Computed values

Task: estimate the DFT (r2SCAN) result for BaGeF6 (Fm-3m) (on the lattice of BaSnF6).
Answer: εs 6.2

Q: What does hybrid DFT (HSE06) give for diamond (carbon)?
A: The theoretical direct gap Eg,dir is 7.005 eV.
In experiments on it, the smallest direct gap is 7.0 eV (diamond, approximate, optical spectrum threshold).

Q: What does PET-OMAD-S (machine-learned potential) give for Sr4GeTeI2 (P2/m, no. 10) (remark: without LO-TO splitting)?
A: The ω_max(Γ) is 159 1/cm.

Task: estimate the HSE06+D3(BJ) result for CoAsO4 (C2/m, no. 12) (under 6 GPa).
Answer: theoretical direct gap Eg,dir 4.635 eV

Task: estimate the PET-MAD-S 1.6 (machine-learned potential) result for BaSrPdGa (R3m).
Answer: formation enthalpy -0.60 eV atom⁻¹

Q: What does SevenNet-l3i5 (machine-learned potential) give for Mg2Zn3Se4Te (R3m, no. 160) (uniaxial [1-100] strain of -2.4%)?
A: The lowest optical-branch frequency at the BZ center (negative for an imaginary mode) is 26.39 1/cm.

Q: What does DFT (PBEsol) give for NaTaO2 (P63/mmc, no. 194)?
A: The elastic-constant Debye temperature TD is 526.7 K.

Task: estimate the BLYP+D3 result for HgO (P3221).
Answer: lowest optical-branch frequency at the BZ center (negative for an imaginary mode) 44.82 1/cm

Task: estimate the hybrid DFT (HSE06) result for OsAsSe (P21/c).
Answer: theoretical energy gap 1.69 eV

Q: What does DFT (PBEsol) give for Li2CdI4 (P-42m, no. 111) (under biaxial strain of +2.4% in the (001) plane)?
A: The εs is 5.9.

Task: estimate the TASK result for Zn2As3Br (C2/c, no. 15).
Answer: electron effective mass 0.32 mₑ

Q: What does hybrid DFT (HSE06) give for B3As2Sb (I-4m2, no. 119) (under 2.5 GPa)?
A: The theoretical energy gap is 1.47 eV.

Task: estimate the r2SCAN+D4 result for Ba2CN2Br2 (C2/m, no. 12) (under biaxial strain of -1% in the (001) plane).
Answer: volume per atom 26.4 Å³ per atom

Task: estimate the HISS result for Fr5CuO2Te (P4/mmm, no. 123).
Answer: volume per atom 39.5 Å³ per atom

Q: What does SevenNet-l3i5 (machine-learned potential) give for ScCoRhSi2 (I-4m2)?
A: The elastic stiffness constant C44 is 47.54 GPa, the isotropic Poisson ratio (VRH) is 0.354, the polycrystalline longitudinal elastic wave velocity vl is 6.144 km s⁻¹, the transverse elastic wave velocity in the polycrystal is 2.919 km s⁻¹ and the elastic-constant Debye temperature TD is 398.5 K.

Task: estimate the LAK result for ScW2B6 (P6/mmm, no. 191).
Answer: volume per atom 9.0 Å³ per atom

Task: estimate the rVV10 result for HfTa2Pt2S10 (C2/m) (+0.75% biaxial strain in the (100) plane).
Answer: lowest optical-branch frequency at the BZ center (negative for an imaginary mode) 43.65 1/cm

Task: estimate the hybrid DFT (HSE06) result for WMoIrRu (Pmmm).
Answer: DOS within ~0.2 eV of EF 0.585 states/eV per atom and average band velocity magnitude at EF 7.430 10⁵ m/s

Task: estimate the DFT (PBEsol) result for In3AlN3As (Cm, no. 8) (fixed In3AlN3P cell) (remark: without LO-TO splitting).
Answer: ω_max(Γ) 656 1/cm

Task: estimate the PET-OMat-S (machine-learned potential) result for Ca2MnO3 (P-3m1, no. 164).
Answer: VRH shear modulus G 62.73 GPa, Hill-averaged Young's modulus 158.8 GPa, elastic stiffness constant C11 201.4 GPa, elastic stiffness constant C12 77.32 GPa, elastic stiffness constant C13 62.65 GPa and elastic stiffness constant C33 208.5 GPa

Task: estimate the DFT (r2SCAN) result for Ru2AgCu3 (Amm2, no. 38).
Answer: formation enthalpy 0.47 eV atom⁻¹

Task: estimate the PET-OMat-S (machine-learned potential) result for CdSnAsSb (R3m, no. 160) (remark: without LO-TO splitting).
Answer: ω_max(Γ) 208 1/cm

Q: What does MACE-MPA-0+D3(BJ) (machine-learned potential) give for InGa2TeSe2 (P3m1, no. 156)?
A: The VRH shear modulus G is 17.17 GPa, the Hill-averaged Young's modulus is 43.01 GPa, the elastic stiffness constant C11 is 70.57 GPa, the elastic stiffness constant C12 is 23.47 GPa, the elastic stiffness constant C13 is 12.17 GPa and the elastic stiffness constant C33 is 39.02 GPa.

Q: What does DFT (PBEsol) give for ZnSiN2 (R-3m) (+1.5% uniaxial strain along [0001])?
A: The volume per atom is 8.6 Å³ per atom.

Task: estimate the DFT (PBEsol) result for NaAg2Cl3 (I4/mmm).
Answer: theoretical energy gap 1.21 eV

Q: What does DFT (PBEsol) give for Mg4ZnAl (I422, no. 97) (remark: without LO-TO splitting)?
A: The ω_max(Γ) is 322 1/cm.

Task: estimate the PET-OMat-S (machine-learned potential) result for TaNbSi3C5 (P3m1, no. 156).
Answer: elastic stiffness constant C44 56.78 GPa, isotropic Poisson ratio (VRH) 0.294, polycrystalline longitudinal elastic wave velocity vl 7.346 km s⁻¹, transverse elastic wave velocity in the polycrystal 3.965 km s⁻¹ and elastic-constant Debye temperature TD 574.6 K

Q: What does DFT (PBEsol) give for ScAlSi (I41md, no. 109)?
A: The resistivity–mean free path product in the basal plane is 53.60 10⁻¹⁶ Ω m², the ρλ along the c-axis is 42.49 10⁻¹⁶ Ω m², the isotropic Poisson ratio (VRH) is 0.293, the polycrystalline longitudinal elastic wave velocity vl is 7.087 km s⁻¹, the transverse elastic wave velocity in the polycrystal is 3.836 km s⁻¹ and the elastic-constant Debye temperature TD is 486.0 K.

Task: estimate the RPA@r2SCAN result for Sc3AuO6 (P-1, no. 2).
Answer: formation enthalpy -2.90 eV atom⁻¹

Task: estimate the DD-r2SCANH result for NaMoTl2F6 (Fm-3m, no. 225) (under biaxial strain of +2% in the (111) plane).
Answer: theoretical energy gap 4.55 eV

Q: What does WC give for Ag2CuSbTe4 (I-42m, no. 121) (uniaxial [100] strain of +2%)?
A: The theoretical energy gap is 0.00 eV.

Q: What does DFT (r2SCAN) give for Ca2AuN (R3m, no. 160)?
A: The hole eff. mass (directional harmonic avg.) is 3.195 mₑ.